F-43m BeTe(110) on F-43m CdS(110) was studied in r2SCAN+rVV10 with HSE06 band edges, where its valence offset (film less substrate) equals 1.22 eV and its conduction offset (film less substrate) equals 1.50 eV. Within r2SCAN+rVV10, Fddd TiSi2(010) on F-43m AlSb(110) (remark: this method failed a lab check: work of separation) is found to have a work of separation of 1.38 J/m². I41md TaAs(001) on Fd-3m MgCu2(111), fit 4 was studied in r2SCAN+rVV10, where its work of separation equals 1.62 J/m², its shortest distance across equals 2.45 Å and its contact potential equals -0.0953 eV. Within r2SCAN+rVV10 with HSE06 band edges, Ti2AlC(0001) (P6_3/mmc)/Ca2Ga2O5(010) (Ima2), fit 2 (remark: this method failed a lab check: a barrier's change between two metals on one substrate) is found to have an electron barrier of 0.317 eV and a hole barrier of 3.69 eV. Within a dielectric-dependent hybrid with spin–orbit coupling, CaHfO3/YScO3 on KTaO3(001) is found to have a hole barrier from the first layer into the second of -0.552 eV, a calculated first layer's gap of 6.70 eV and a calculated second layer's gap of 6.53 eV. CaMgC2O6(21-34) (R-3) covered by V2AlC(0001) (P6_3/mmc) was studied in r2SCAN+rVV10, where its shortest distance across equals 1.88 Å and its interface dipole equals 1.28 eV. NaCl(100) (Fm-3m) covered by Ta2O5(110) (C2/c) was studied in r2SCAN+rVV10, where its work of separation equals 0.641 J/m², its shortest distance across equals 2.35 Å and its interface dipole equals 0.961 eV. HfO2(111) (Fm-3m) covered by NaO(0001) (P-62m) was studied in r2SCAN+rVV10, where its work of separation equals 0.937 J/m², its shortest distance across equals 1.96 Å and its interface dipole equals -2.82 eV. Within r2SCAN, amorphous Sc0.8Nb0.2O1.7 on GaN (remark: a learned potential made the glass) is found to have an insulator density of 3.69 g/cm³ and an insulator's optical permittivity of 4.03. AgInS2(101) (I-42d) covered by AgInSe2(101) (I-42d) was studied in r2SCAN+rVV10 with HSE06 band edges, where its valence offset (film less substrate) equals 0.358 eV and its conduction offset (film less substrate) equals -0.213 eV. Rb2TeCl6(111) (Fm-3m) covered by TaSb2(10-1) (C2/m) was studied in r2SCAN+rVV10, where its shortest distance across equals 3.58 Å and its interface dipole equals 0.175 eV. Within r2SCAN+rVV10 with HSE06 band edges, NbN(10-10) (P-6m2)/Ba5Nb4O15(0001) (P-3m1) (remark: this method failed a lab check: a barrier's change between two metals on one substrate) is found to have an electron barrier of 2.98 eV and a hole barrier of 1.12 eV. Within r2SCAN+rVV10 with HSE06 band edges, KErS2(10-14) (R-3m) covered by Ag2O(110) (Pn-3m) (remark: 4f levels left out) is found to have a valence offset (film less substrate) of 0.0268 eV and a conduction offset (film less substrate) of -2.14 eV. Within r2SCAN+rVV10, InGaAs2(100) (P-4m2) [zincblende (110)] covered by GeS(001) (Pnma) is found to have a work of separation of 0.434 J/m², a shortest distance across of 2.49 Å and an interface dipole of -0.0141 eV. Sb1 Ti2 Zr1 (P4_2/mmc) (spin-unpolarized) was studied in r2SCAN, where its energy of formation equals -0.4 eV/atom. Within r2SCAN+rVV10, Pnma TiSi(110) on Fm-3m Cu(110), fit 4 is found to have a work of separation of 3.27 J/m², a shortest distance across of 2.38 Å and a contact potential of -0.465 eV. Within r2SCAN+rVV10, Fm-3m Pt(111) on P63/mmc Nd(0001) is found to have a work of separation of 4.66 J/m², a shortest distance across of 2.66 Å and a contact potential of 2.50 eV. Within r2SCAN+rVV10, SrS(100) (Fm-3m) covered by Ba2HfS4(001) (I4/mmm) is found to have a work of separation of 0.409 J/m², a shortest distance across of 3.07 Å and an interface dipole of -0.323 eV. a GaN/AlGaN (Al content 56.25%) heterostructure grown on Al0.5625Ga0.4375N(0001) was studied in HSE06 with spin–orbit coupling, where its electron barrier from the first layer into the second equals 0.682 eV, its calculated first layer's gap equals 3.29 eV and its calculated second layer's gap equals 4.47 eV. Within r2SCAN+rVV10, MoS2(0001) (P6_3/mmc) covered by ScPt(111) (Pm-3m) (remark: this method failed a lab check: work of separation) is found to have a work of separation of 1.16 J/m². Within r2SCAN+rVV10, TiN(100) (Fm-3m) covered by HoAs(100) (Fm-3m) is found to have a work of separation of 0.911 J/m², a shortest distance across of 2.55 Å and a contact potential of 1.19 eV. Within HSE06 with spin–orbit coupling, a GaAs/In0.3125Al0.5625Ga0.125As heterostructure grown on GaAs(001) is found to have an electron barrier from the first layer into the second of 0.239 eV, a hole barrier from the first layer into the second of 0.180 eV, a calculated first layer's gap of 1.30 eV and a calculated second layer's gap of 1.72 eV. BaSe(100) (Fm-3m) covered by Ni2Si(001) (Pnma) was studied in r2SCAN+rVV10 (remark: this method failed a lab check: work of separation), where its work of separation equals 1.31 J/m². Ar(100) (Fm-3m) covered by CuBr(100) (F-43m) was studied in r2SCAN+rVV10, where its work of separation equals 0.115 J/m², its shortest distance across equals 3.74 Å and its interface dipole equals 0.0948 eV. Within r2SCAN+rVV10, a Cu(111) coating on Mg-terminated KMgF3(001) (remark: this method failed a lab check: a work of adhesion's change between two substrates) is found to have a work of separation of 0.490 J/m², a work of adhesion (at most twice the metal's surface energy) of 0.489 J/m² and a contact angle of 137 degrees. Within r2SCAN+rVV10, V2B3(010) (Cmcm) covered by In(110) (I4/mmm) is found to have a work of separation of 3.19 J/m², a shortest distance across of 2.70 Å and a contact potential of -0.0277 eV. Within r2SCAN+U, Ge1 Ni1 O6 Te1 (P-31c) is found to have a bulk modulus of 160 GPa. P-3m1 SnS2(0001) on I-42d AgAlS2(110) was studied in r2SCAN+rVV10 with HSE06 band edges, where its valence offset (film less substrate) equals -0.656 eV and its conduction offset (film less substrate) equals -1.56 eV. I41md NbAs(101) on Pnma LaYO3(001) was studied in r2SCAN+rVV10 with HSE06 band edges (remark: this method failed a lab check: a barrier's change between two metals on one substrate), where its electron barrier equals 2.66 eV and its hole barrier equals 3.69 eV. Ag on an InAlP2(110) substrate was studied in r2SCAN, where its interface energy equals 0.806 J/m². GaSe(0001) (P6_3/mmc) covered by CaF2(111) (Fm-3m) was studied in r2SCAN+rVV10 with HSE06 band edges, where its valence offset (film less substrate) equals -4.06 eV and its conduction offset (film less substrate) equals 3.64 eV. Pm-3m MgAg(110) on F-43m CdTe(110) was studied in r2SCAN+rVV10, where its shortest distance across equals 2.76 Å and its interface dipole equals -0.224 eV.